Simulation summary

Ti3S5Se (space group R3) by DFT-LDA -> ΔEf -1.43 eV/atom
Be₄IrGa (space group F-43m, #216) by RPA@r2SCAN -> ΔEf -0.44 eV/atom